Relaxed structures from a DFT study of CH3CHI adsorbed on Ru(0001) precovered with 1.9 (EtCp) per nm²

They can include metastable forms and reference structures, such as a clean host or a free molecule. Learned potentials proposed many of the starting structures, and made any amorphous part.

A slab (C23H31IRu100), relaxed in rev-vdW-DF2 with the first 50 atoms held:
155
Lattice="13.5531 0 0 -6.7765 11.7373 0 0 0 25" pbc="T T F"
Ru 0 1.565 6
Ru 2.711 1.565 6
Ru 5.421 1.565 6
Ru 8.132 1.565 6
Ru 10.842 1.565 6
Ru -1.355 3.912 6
Ru 1.355 3.912 6
Ru 4.066 3.912 6
Ru 6.777 3.912 6
Ru 9.487 3.912 6
Ru -2.711 6.26 6
Ru 0 6.26 6
Ru 2.711 6.26 6
Ru 5.421 6.26 6
Ru 8.132 6.26 6
Ru -4.066 8.607 6
Ru -1.355 8.607 6
Ru 1.355 8.607 6
Ru 4.066 8.607 6
Ru 6.776 8.607 6
Ru -5.421 10.955 6
Ru -2.711 10.955 6
Ru 0 10.955 6
Ru 2.711 10.955 6
Ru 5.421 10.955 6
Ru 1.355 0.782 8.138
Ru 4.066 0.782 8.138
Ru 6.777 0.782 8.138
Ru 9.487 0.782 8.138
Ru 12.198 0.782 8.138
Ru 0 3.13 8.138
Ru 2.711 3.13 8.138
Ru 5.421 3.13 8.138
Ru 8.132 3.13 8.138
Ru 10.843 3.13 8.138
Ru -1.355 5.477 8.138
Ru 1.355 5.477 8.138
Ru 4.066 5.477 8.138
Ru 6.777 5.477 8.138
Ru 9.487 5.477 8.138
Ru -2.711 7.825 8.138
Ru 0 7.825 8.138
Ru 2.711 7.825 8.138
Ru 5.421 7.825 8.138
Ru 8.132 7.825 8.138
Ru -4.066 10.172 8.138
Ru -1.355 10.172 8.138
Ru 1.355 10.172 8.138
Ru 4.066 10.172 8.138
Ru 6.777 10.172 8.138
Ru -0.004 1.566 10.277
Ru 2.711 1.573 10.279
Ru 5.425 1.562 10.259
Ru 8.128 1.558 10.282
Ru 10.854 1.559 10.293
Ru -1.355 3.901 10.255
Ru 1.35 3.92 10.287
Ru 4.061 3.912 10.26
Ru 6.772 3.908 10.262
Ru 9.494 3.907 10.288
Ru -2.71 6.263 10.255
Ru -0.005 6.258 10.267
Ru 2.714 6.262 10.286
Ru 5.421 6.258 10.282
Ru 8.14 6.261 10.282
Ru -4.068 8.614 10.255
Ru -1.36 8.598 10.297
Ru 1.352 8.611 10.274
Ru 4.074 8.601 10.267
Ru 6.772 8.606 10.282
Ru -5.42 10.958 10.269
Ru -2.707 10.955 10.273
Ru 0.005 10.957 10.277
Ru 2.71 10.955 10.26
Ru 5.42 10.959 10.264
Ru 1.371 0.802 12.33
Ru 9.468 0.798 12.321
Ru 0.022 3.144 12.329
Ru 8.151 3.112 12.318
Ru 10.84 3.099 12.341
Ru 2.673 3.156 12.328
Ru 1.363 5.444 12.327
Ru 6.768 5.498 12.322
Ru 2.709 7.826 12.348
Ru 5.436 7.78 12.333
Ru 8.124 7.842 12.324
Ru 0.006 7.859 12.326
Ru -4.051 10.162 12.318
Ru -1.355 10.154 12.322
Ru 1.349 10.183 12.328
Ru 6.803 10.174 12.345
Ru 4.069 0.758 12.359
Ru 12.196 0.791 12.431
Ru 5.434 3.146 12.357
Ru -1.335 5.479 12.373
Ru 4.067 5.483 12.358
Ru 9.466 5.466 12.351
Ru -2.719 7.835 12.441
Ru 4.061 10.187 12.38
Ru 6.782 0.774 12.463
H 3.925 5.564 14.347
C 4.364 2.24 14.411
C -2.703 4.968 14.414
C 5.192 9.733 14.435
C 4.479 0.793 14.483
H 1.481 1.05 14.49
C 5.687 2.834 14.478
C 9.573 5.673 14.484
C -1.602 5.909 14.488
C -3.637 7.107 14.502
C -2.206 7.261 14.539
C 6.518 10.353 14.473
C 4.189 10.767 14.511
C 13.087 0.064 14.601
C 11.68 0.322 14.59
C 5.921 0.476 14.594
C 6.643 1.713 14.563
H 3.453 2.778 14.696
H 10.943 3.917 14.719
H 5.018 8.697 14.743
H -0.222 2.917 14.777
I 1.732 7.847 14.882
H -4.331 7.856 14.893
H -0.853 10.085 14.907
H 3.73 0.182 14.994
H 11.225 1.212 15.026
H 7.642 1.821 14.991
H 5.875 3.795 14.957
H 8.291 4.058 15.03
H 7.478 5.63 14.959
H -0.668 5.674 15.003
H -1.71 8.099 15.029
H 7.35 9.868 14.992
H 3.211 10.616 14.969
C 0.605 0.943 15.192
H 0.7 10.87 15.191
H 2.602 4.786 15.293
C 8.413 5.126 15.282
C -0.386 10.992 15.34
C 3.463 5.45 15.471
C 0.164 2.328 15.636
H 4.259 4.923 16.021
H 1.04 0.394 16.051
H 1.005 2.89 16.067
C 3.136 6.716 16.064
H 3.959 7.398 16.315
H -0.636 2.27 16.392
C 8.598 5.289 16.797
C -0.707 11.068 16.84
H -1.791 11.138 17.014
H 9.511 4.779 17.139
H 8.683 6.351 17.075
H 6.542 0.214 17.296
H 7.743 4.864 17.345
H -0.336 10.172 17.36

A slab (C23H31IRu100), relaxed in rev-vdW-DF2 with the first 50 atoms held:
155
Lattice="13.5531 0 0 -6.7765 11.7373 0 0 0 25" pbc="T T F"
Ru 0 1.565 6
Ru 2.711 1.565 6
Ru 5.421 1.565 6
Ru 8.132 1.565 6
Ru 10.842 1.565 6
Ru -1.355 3.912 6
Ru 1.355 3.912 6
Ru 4.066 3.912 6
Ru 6.777 3.912 6
Ru 9.487 3.912 6
Ru -2.711 6.26 6
Ru 0 6.26 6
Ru 2.711 6.26 6
Ru 5.421 6.26 6
Ru 8.132 6.26 6
Ru -4.066 8.607 6
Ru -1.355 8.607 6
Ru 1.355 8.607 6
Ru 4.066 8.607 6
Ru 6.776 8.607 6
Ru -5.421 10.955 6
Ru -2.711 10.955 6
Ru 0 10.955 6
Ru 2.711 10.955 6
Ru 5.421 10.955 6
Ru 1.355 0.782 8.138
Ru 4.066 0.782 8.138
Ru 6.777 0.782 8.138
Ru 9.487 0.782 8.138
Ru 12.198 0.782 8.138
Ru 0 3.13 8.138
Ru 2.711 3.13 8.138
Ru 5.421 3.13 8.138
Ru 8.132 3.13 8.138
Ru 10.843 3.13 8.138
Ru -1.355 5.477 8.138
Ru 1.355 5.477 8.138
Ru 4.066 5.477 8.138
Ru 6.777 5.477 8.138
Ru 9.487 5.477 8.138
Ru -2.711 7.825 8.138
Ru 0 7.825 8.138
Ru 2.711 7.825 8.138
Ru 5.421 7.825 8.138
Ru 8.132 7.825 8.138
Ru -4.066 10.172 8.138
Ru -1.355 10.172 8.138
Ru 1.355 10.172 8.138
Ru 4.066 10.172 8.138
Ru 6.777 10.172 8.138
Ru 5.429 6.268 10.247
Ru -2.714 10.952 10.243
Ru -0.011 1.567 10.263
Ru 2.718 1.572 10.278
Ru 5.429 1.563 10.266
Ru 8.135 1.565 10.28
Ru 10.848 1.559 10.274
Ru -1.348 3.911 10.276
Ru 1.359 3.923 10.28
Ru 4.07 3.922 10.289
Ru 6.781 3.92 10.262
Ru 9.491 3.909 10.282
Ru -2.712 6.258 10.281
Ru -0.005 6.264 10.261
Ru 2.711 6.26 10.255
Ru 8.131 6.258 10.271
Ru -4.064 8.599 10.288
Ru -1.354 8.614 10.287
Ru 1.351 8.611 10.275
Ru 4.067 8.6 10.278
Ru 6.776 8.612 10.293
Ru -5.425 10.953 10.275
Ru -0.003 10.963 10.271
Ru 2.712 10.964 10.259
Ru 5.421 10.957 10.271
Ru 1.366 0.766 12.332
Ru 9.506 0.777 12.325
Ru 2.742 3.131 12.316
Ru 8.143 3.125 12.316
Ru 10.823 3.136 12.322
Ru 5.434 3.155 12.321
Ru 6.76 5.448 12.319
Ru -1.358 5.467 12.323
Ru -2.669 7.817 12.34
Ru -0.012 7.814 12.329
Ru 5.439 7.838 12.327
Ru 6.766 10.143 12.331
Ru -4.082 10.15 12.324
Ru 1.382 10.203 12.311
Ru 4.058 10.188 12.322
Ru 4.093 0.781 12.351
Ru 6.812 0.808 12.447
Ru -0.025 3.124 12.381
Ru 1.355 5.473 12.386
Ru 4.075 5.481 12.427
Ru 9.49 5.468 12.37
Ru 8.131 7.832 12.374
Ru 2.714 7.859 12.355
Ru -1.336 10.165 12.393
Ru 12.19 0.772 12.466
H -2.556 7.878 14.302
C 1.085 2.12 14.416
C 1.633 6.949 14.423
C -2.167 10.939 14.443
C 13.181 0.29 14.507
C 1.048 0.669 14.452
C 4.569 0.669 14.461
C -0.268 2.64 14.511
C 3.368 5.364 14.532
C 1.893 5.521 14.49
C 3.952 6.683 14.488
C 2.883 7.698 14.49
C -0.791 10.499 14.492
C 0.05 11.716 14.543
C 5.972 1.132 14.552
C 12.366 1.476 14.614
H 1.971 2.698 14.703
H 5.778 3.278 14.749
H 10.162 3.282 14.671
I 8.331 6.251 14.749
H 0.677 7.386 14.741
H -3.005 10.32 14.78
H 1.819 0.067 14.937
H 4.956 6.906 14.863
H 3.91 9.529 14.946
H 6.084 11.062 14.909
H 3.788 1.191 15.023
H -0.491 3.58 15.019
H 3.852 4.524 15.034
H 1.23 4.856 15.048
H -0.484 9.565 14.964
H 2.151 9.63 15.047
H 1.05 11.723 14.982
H 10.396 0.763 15.107
H 7.396 2.654 15.06
C 6.326 2.433 15.226
C 3.009 8.976 15.285
H -2.089 6.495 15.351
C 11.127 1.497 15.493
C -2.578 7.476 15.453
C 10.467 2.861 15.652
C -3.909 7.45 15.997
H -1.922 8.188 15.98
H 11.133 3.592 16.134
H -4.417 8.412 16.157
H 9.555 2.787 16.265
H 11.427 1.132 16.496
C 6.015 2.418 16.73
C 3.083 8.732 16.799
H 4.944 2.251 16.917
H 3.956 8.116 17.059
H 6.574 1.613 17.233
H 6.298 3.375 17.192
H 2.183 8.208 17.156
H 3.163 9.684 17.345

A slab (C23H31IRu100), relaxed in rev-vdW-DF2 with the first 50 atoms held:
155
Lattice="13.5531 0 0 -6.7765 11.7373 0 0 0 25" pbc="T T F"
Ru 0 1.565 6
Ru 2.711 1.565 6
Ru 5.421 1.565 6
Ru 8.132 1.565 6
Ru 10.842 1.565 6
Ru -1.355 3.912 6
Ru 1.355 3.912 6
Ru 4.066 3.912 6
Ru 6.777 3.912 6
Ru 9.487 3.912 6
Ru -2.711 6.26 6
Ru 0 6.26 6
Ru 2.711 6.26 6
Ru 5.421 6.26 6
Ru 8.132 6.26 6
Ru -4.066 8.607 6
Ru -1.355 8.607 6
Ru 1.355 8.607 6
Ru 4.066 8.607 6
Ru 6.776 8.607 6
Ru -5.421 10.955 6
Ru -2.711 10.955 6
Ru 0 10.955 6
Ru 2.711 10.955 6
Ru 5.421 10.955 6
Ru 1.355 0.782 8.138
Ru 4.066 0.782 8.138
Ru 6.777 0.782 8.138
Ru 9.487 0.782 8.138
Ru 12.198 0.782 8.138
Ru 0 3.13 8.138
Ru 2.711 3.13 8.138
Ru 5.421 3.13 8.138
Ru 8.132 3.13 8.138
Ru 10.843 3.13 8.138
Ru -1.355 5.477 8.138
Ru 1.355 5.477 8.138
Ru 4.066 5.477 8.138
Ru 6.777 5.477 8.138
Ru 9.487 5.477 8.138
Ru -2.711 7.825 8.138
Ru 0 7.825 8.138
Ru 2.711 7.825 8.138
Ru 5.421 7.825 8.138
Ru 8.132 7.825 8.138
Ru -4.066 10.172 8.138
Ru -1.355 10.172 8.138
Ru 1.355 10.172 8.138
Ru 4.066 10.172 8.138
Ru 6.777 10.172 8.138
Ru 5.429 6.268 10.248
Ru -2.714 10.952 10.244
Ru -0.012 1.566 10.263
Ru 2.718 1.572 10.278
Ru 5.429 1.563 10.266
Ru 8.135 1.565 10.28
Ru 10.848 1.558 10.274
Ru -1.348 3.91 10.276
Ru 1.359 3.923 10.28
Ru 4.07 3.921 10.288
Ru 6.781 3.919 10.262
Ru 9.491 3.909 10.282
Ru -2.712 6.258 10.281
Ru -0.004 6.263 10.261
Ru 2.711 6.26 10.256
Ru 8.131 6.258 10.271
Ru -4.063 8.599 10.287
Ru -1.354 8.614 10.287
Ru 1.351 8.611 10.275
Ru 4.066 8.599 10.277
Ru 6.776 8.611 10.293
Ru -5.425 10.952 10.275
Ru -0.003 10.963 10.271
Ru 2.712 10.963 10.259
Ru 5.421 10.956 10.272
Ru 1.367 0.765 12.331
Ru 9.506 0.777 12.325
Ru 2.743 3.13 12.316
Ru 8.143 3.124 12.316
Ru 10.823 3.136 12.322
Ru 5.434 3.155 12.321
Ru 6.759 5.448 12.319
Ru -1.358 5.467 12.323
Ru -2.668 7.817 12.339
Ru -0.011 7.815 12.328
Ru 5.439 7.837 12.326
Ru 6.766 10.142 12.331
Ru -4.081 10.15 12.324
Ru 1.382 10.203 12.312
Ru 4.058 10.187 12.322
Ru 4.093 0.781 12.351
Ru 6.812 0.808 12.447
Ru -0.025 3.124 12.382
Ru 1.355 5.472 12.383
Ru 4.076 5.482 12.43
Ru 9.49 5.468 12.371
Ru 8.131 7.832 12.374
Ru 2.713 7.858 12.358
Ru -1.336 10.164 12.394
Ru 12.19 0.772 12.466
H -2.538 7.869 14.301
C 1.083 2.127 14.417
C 1.645 6.962 14.423
C -2.16 10.929 14.446
C 13.186 0.291 14.505
C 1.051 0.675 14.451
C 4.57 0.659 14.46
C -0.271 2.641 14.512
C 3.358 5.354 14.532
C 1.885 5.529 14.487
C 3.96 6.663 14.493
C 2.904 7.693 14.493
C -0.782 10.495 14.494
C 0.054 11.716 14.543
C 5.972 1.129 14.551
C 12.366 1.474 14.614
H 1.967 2.708 14.703
H 5.773 3.274 14.747
H 10.153 3.271 14.673
I 8.341 6.263 14.75
H 0.694 7.41 14.74
H -2.995 10.308 14.785
H 1.824 0.075 14.937
H 4.965 6.872 14.873
H 3.947 9.518 14.941
H 6.092 11.062 14.907
H 3.788 1.178 15.024
H -0.498 3.581 15.019
H 3.83 4.505 15.03
H 1.213 4.874 15.047
H -0.469 9.562 14.964
H 1.054 11.726 14.983
H 10.4 0.753 15.107
H 7.39 2.654 15.065
H 2.19 9.63 15.057
C 6.321 2.431 15.227
H -2.066 6.46 15.313
C 3.046 8.97 15.287
C -2.546 7.443 15.444
C 11.127 1.491 15.494
C 10.462 2.851 15.654
C -3.869 7.417 16.006
H -1.875 8.138 15.975
H 11.126 3.586 16.135
H -4.365 8.379 16.198
H 9.551 2.773 16.268
H 11.43 1.126 16.496
C 6.004 2.415 16.729
C 3.131 8.725 16.8
H 4.932 2.248 16.913
H 4.004 8.104 17.052
H 6.561 1.611 17.235
H 6.285 3.372 17.193
H 2.232 8.206 17.166
H 3.222 9.676 17.346

A slab (C23H31IRu100), relaxed in rev-vdW-DF2 with the first 50 atoms held:
155
Lattice="13.5531 0 0 -6.7765 11.7373 0 0 0 25" pbc="T T F"
Ru 0 1.565 6
Ru 2.711 1.565 6
Ru 5.421 1.565 6
Ru 8.132 1.565 6
Ru 10.842 1.565 6
Ru -1.355 3.912 6
Ru 1.355 3.912 6
Ru 4.066 3.912 6
Ru 6.777 3.912 6
Ru 9.487 3.912 6
Ru -2.711 6.26 6
Ru 0 6.26 6
Ru 2.711 6.26 6
Ru 5.421 6.26 6
Ru 8.132 6.26 6
Ru -4.066 8.607 6
Ru -1.355 8.607 6
Ru 1.355 8.607 6
Ru 4.066 8.607 6
Ru 6.776 8.607 6
Ru -5.421 10.955 6
Ru -2.711 10.955 6
Ru 0 10.955 6
Ru 2.711 10.955 6
Ru 5.421 10.955 6
Ru 1.355 0.782 8.138
Ru 4.066 0.782 8.138
Ru 6.777 0.782 8.138
Ru 9.487 0.782 8.138
Ru 12.198 0.782 8.138
Ru 0 3.13 8.138
Ru 2.711 3.13 8.138
Ru 5.421 3.13 8.138
Ru 8.132 3.13 8.138
Ru 10.843 3.13 8.138
Ru -1.355 5.477 8.138
Ru 1.355 5.477 8.138
Ru 4.066 5.477 8.138
Ru 6.777 5.477 8.138
Ru 9.487 5.477 8.138
Ru -2.711 7.825 8.138
Ru 0 7.825 8.138
Ru 2.711 7.825 8.138
Ru 5.421 7.825 8.138
Ru 8.132 7.825 8.138
Ru -4.066 10.172 8.138
Ru -1.355 10.172 8.138
Ru 1.355 10.172 8.138
Ru 4.066 10.172 8.138
Ru 6.777 10.172 8.138
Ru 0.01 1.564 10.271
Ru 2.709 1.557 10.279
Ru 5.411 1.571 10.268
Ru 8.136 1.561 10.26
Ru 10.84 1.562 10.281
Ru -1.353 3.917 10.293
Ru 1.344 3.921 10.265
Ru 4.065 3.913 10.291
Ru 6.771 3.91 10.276
Ru 9.49 3.901 10.271
Ru -2.706 6.263 10.261
Ru 0 6.261 10.269
Ru 2.716 6.259 10.271
Ru 5.417 6.264 10.278
Ru 8.127 6.259 10.275
Ru -4.067 8.612 10.265
Ru -1.356 8.605 10.262
Ru 1.363 8.61 10.287
Ru 4.077 8.6 10.278
Ru 6.769 8.607 10.264
Ru -5.414 10.962 10.269
Ru -2.706 10.953 10.274
Ru 0.006 10.959 10.268
Ru 2.719 10.965 10.278
Ru 5.423 10.954 10.26
Ru 1.332 0.806 12.333
Ru 12.218 0.792 12.325
Ru -0.012 3.094 12.327
Ru 5.411 3.145 12.33
Ru 10.881 3.114 12.321
Ru 1.361 5.494 12.318
Ru 4.055 5.473 12.348
Ru 6.776 5.46 12.321
Ru 9.479 5.469 12.317
Ru 2.739 7.831 12.329
Ru 8.14 7.817 12.334
Ru -4.041 10.206 12.322
Ru -1.373 10.18 12.318
Ru 1.39 10.158 12.309
Ru 4.056 10.18 12.312
Ru 4.05 0.762 12.351
Ru 6.773 0.762 12.369
Ru 2.701 3.126 12.358
Ru 8.153 3.14 12.35
Ru -1.342 5.465 12.435
Ru -2.689 7.832 12.355
Ru 0.046 7.844 12.406
Ru 6.779 10.195 12.39
Ru 9.494 0.779 12.466
Ru 5.432 7.832 12.46
H 4.078 0.983 14.35
C 6.967 2.056 14.399
C 7.806 8.025 14.449
C 7.735 9.49 14.437
C 7.197 0.628 14.492
C 8.248 2.756 14.464
C -0.588 5.845 14.527
C -1.994 6.146 14.529
C 0.16 7.121 14.505
C -2.162 7.615 14.451
C -0.804 8.189 14.47
C 6.355 9.898 14.527
C 8.662 0.417 14.597
C 9.284 1.709 14.56
C 6.42 7.534 14.572
C 5.541 8.666 14.584
H 6.024 2.526 14.708
H 6.662 5.391 14.728
H 9.533 5.428 14.707
H -0.602 9.195 14.848
H -4.981 10.123 14.75
I 2.962 3.961 14.898
H 1.16 7.22 14.931
H 10.275 1.897 14.98
H 8.338 3.695 15.013
H 10.789 4.212 15.014
H -0.182 4.934 14.972
H 8.607 7.518 14.992
H -2.952 8.107 15.029
H 4.543 8.638 15.026
H 2.028 10.032 14.957
H 6.037 10.841 14.974
H -0.291 11.693 14.976
H 5.051 5.995 15.134
H 2.547 0.78 15.242
C -3.023 5.269 15.187
C 6.12 6.223 15.242
H 3.535 10.922 15.188
C 2.446 10.977 15.358
C 3.591 1.058 15.455
H 4.095 0.257 16.022
C 3.754 2.353 16.067
H 4.724 2.646 16.485
C -3.14 5.535 16.696
C 6.505 6.222 16.729
H 7.579 6.403 16.873
H -3.429 6.577 16.903
C 2.152 11.076 16.863
H 1.069 11.106 17.056
H 9.664 4.873 17.155
H 6.256 5.255 17.192
H -2.173 5.352 17.188
H 9.371 0.252 17.288
H 5.955 7.009 17.267
H 2.568 10.211 17.399
